compound; space group; case; theory; result; expt.
BeLiRbF4; Pna21; -; PBE0; E_f -3.24 eV/atom; -
KZnP; P63/mmc; -; HSE; theoretical minimum direct band gap 1.76 eV; -
fluorite-type In2Pt; -; -; r²SCAN; "mass density 10.74 g/cm³; E_coh per atom 4.10 eV/atom; density of states at the Fermi energy 0.366 per eV per atom"; density 10.94 g/cm³ (damiaoite, given as specific gravity)
La3Ca3Sb4; Pmc21; -; r²SCAN; "mass density 4.94 g/cm³; ΔE vs. competing phases 70 meV/atom; E_coh per atom 4.02 eV/atom; density of states at the Fermi energy 0.50 per eV per atom"; -
WMnLiCl6; R3; -; r2SCAN+U; volume per atom 22.9 Å3/atom; -
YLi3Sb2; P-3m1; treated as non-magnetic; r²SCAN; E_f -0.98 eV/atom; -
Ca2MgMn2P2O2; I4/mmm; -; r²SCAN; volume per atom 15.4 Å3/atom; -
Pb4AuCs3; Pmmn; -; r²SCAN; net magnetic moment μ 0.00 μB/atom; -
RhO2H; P213; -; r2SCAN+rVV10; "mass density 7.30 g/cm³; ΔE vs. competing phases 31 meV/atom; E_coh per atom 4.50 eV/atom"; -
Fe3B2; Immm; -; r²SCAN; E_f -0.17 eV/atom; -
Pd2CsP2; Cmcm; -; r²SCAN; volume per atom 25.0 Å3/atom; -
CoPaGe; C2/m; -; r²SCAN; volume per atom 18.2 Å3/atom; -
Pd3NiAg4F12; R3; -; r2SCAN+U; volume per atom 13.7 Å3/atom; -
Pd11Co14Lu3; P4/mmm; -; GGA-PBEsol; E_f -0.31 eV/atom; -
C3H2N2Cl12; P1; -; r2SCAN+D4; volume per atom 23.1 Å3/atom; -
Co3HfB2; P6/mmm; -; GGA-PBE; E_f -0.58 eV/atom; -